Q: What does PBEsol give for Hf substituting for V in Na2NbVS4 (P-6m2) (1 in 4) (remark: doubtful)?
A: The cell spin magnetic moment is 0.123 μB and the max. atomic spin moment m_s is 0.034 μB.